hybrid DFT (HSE06) run on Si-I, substitutional Al impurity neighboring a substitutional Se impurity (Al(Si)–Se(Si)), charge 0, spin 1/2, about C3v symmetry, nucleus: Se with 3 Si at 2.50 to 2.51 Å and 1 Al at 2.55 Å, part of the defect, 2.5 Å from the atom with the most spin (remark: probably depends on the cell's size; the isotropic part lacks core polarization; in a test radical the isotropic part was over 25% off the all-electron value) finished: principal ⁷⁷Se hyperfine value (smallest in size) = 1353 MHz, principal ⁷⁷Se hyperfine value (middle in size) = 1353 MHz, principal ⁷⁷Se hyperfine value (largest in size) = 1404 MHz